Calculated properties

CdZn$_3$S$_4$ [P-43m, #215], bands: hse06, direction: fastest, kelvin: 300, field: 100, length: 50 / ensemble Monte Carlo (on r2SCAN's valleys corrected by HSE06) / peak drift velocity v$_p$ of electrons: 1.92 10⁷ cm/s / field E at which electron v$_d$ reaches 90% of v$_{max}$: 55 kV/cm / field E$_p$ at the maximum of the electron velocity-field characteristic: 70 kV/cm / (v$_{peak}$ − v$_d$(2E_peak))/v$_{peak}$ for electrons: 35 % / electron drift velocity v$_d$ at E = 100 kV/cm: 1.60 10⁷ cm/s / average electron energy at 100 kV/cm: 0.907 eV